Simulation summary

CsNaZrS3 (Cmcm, #63) was studied in r2SCAN+rVV10, where its V/N equals 28.4 Å³ per atom.
BaAuSb (P63/mmc, #194) was studied in PBE, where its calculated density equals 7.93 g/cc, its decomposition energy ΔEd (compound minus competing phases) equals -159 meV/atom, its cohesive energy of the solid equals 3.48 eV atom⁻¹ and its DOS(EF) equals 0.04 per eV per atom.